Calculated properties

[AM05] GaAg₃Mg₄ [P4/mmm]: mean density of states in a window of roughly ±0.4 eV centred on EF = 0.297 states/eV per atom
[PBEsol] AgTi₂ [I4/mmm], point defect Bi_Ag, site fraction 1/9: mean density of states in a window of roughly ±0.4 eV centred on EF = 0.880 states/eV per atom
[HSE06] A15 CoV₃, point defect Ir_V, site fraction 1/24: mean density of states in a window of roughly ±0.4 eV centred on EF = 0.594 states/eV per atom
[HSE06] Cu3Au-type InPt₃, point defect As_In, doped with 25% arsenic: mean density of states in a window of roughly ±0.4 eV centred on EF = 0.453 states/eV per atom
[r²SCAN] InAg₂La₅ [I4/mcm]: mean density of states in a window of roughly ±0.4 eV centred on EF = 1.217 states/eV per atom
[r2SCAN+rVV10] ScGe₂BiTe₅ [R3m], point defect Al_Ge (site 1 of 2), doped with 12.5% aluminum: mean density of states in a window of roughly ±0.4 eV centred on EF = 0.323 states/eV per atom
[HISS] Pd₃Co₃Fe₂ [P3m1], point defect Li_Pd (next to 6 Co and 6 Pd), doped with 16.7% lithium: mean density of states in a window of roughly ±0.4 eV centred on EF = 0.296 states/eV per atom, near-EF spin polarization = -31.85 %, net magnetic moment of the simulation cell (spin only) = 26.92 μ_B, largest single-site spin moment (m_max) = 3.476 μ_B
[HISS] BiSn₅Cu₄Au₂ [P3m1], point defect V_Sn⁰ (site 3 of 5), supercell of 36 atoms: mean density of states in a window of roughly ±0.4 eV centred on EF = 0.303 states/eV per atom
[r²SCAN] HfY₅N₆ [C2/m]: mean density of states in a window of roughly ±0.4 eV centred on EF = 0.125 states/eV per atom
[HSE06] In₃PtMg₁₂ [P4/mmm], point defect Ptᵢ⁰, supercell of 32 atoms: mean density of states in a window of roughly ±0.4 eV centred on EF = 0.346 states/eV per atom
[N12] Sc3Mn2IrSn3 [Amm2]: mean density of states in a window of roughly ±0.4 eV centred on EF = 0.805 states/eV per atom, near-EF spin polarization = -35.36 %, largest single-site spin moment (m_max) = 2.626 μ_B
[HISS] Zr2CoNiGe2 [Pmc21]: mean density of states in a window of roughly ±0.4 eV centred on EF = 0.352 states/eV per atom
[r2SCAN+SOC] Ru2CuAl3 [P4/nmm], neutral C interstitial, 24-atom cell: mean density of states in a window of roughly ±0.4 eV centred on EF = 0.349 states/eV per atom
[r²SCAN] La2Cu3Si [P63/mmc], neutral Si vacancy, 36-atom cell: mean density of states in a window of roughly ±0.4 eV centred on EF = 0.449 states/eV per atom
[PBEsol] MoRhPt [I4mm]: mean density of states in a window of roughly ±0.4 eV centred on EF = 0.758 states/eV per atom
[PBEsol] ordered MgIn₀.₈Ga₀.₂ [P4/mmm]: mean density of states in a window of roughly ±0.4 eV centred on EF = 0.376 states/eV per atom